Compound	Space group	Case	Method	Theoretical band gap [eV]
Sr2MoCdO6	Fm-3m, cubic	-	hybrid DFT (HSE06)	3.56
AlIn2Se3	P1, triclinic	+3.6% strain along the [010] axis, no transverse cell relaxation	sX-LDA	1.14
MnCoFe2	P4/mmm	+1.5% uniaxial strain along [001], other dimensions held	DFT-PBEsol	0.00
BaMgTe2	P4/mmm, tetragonal	-	hybrid DFT (HSE06)	0.40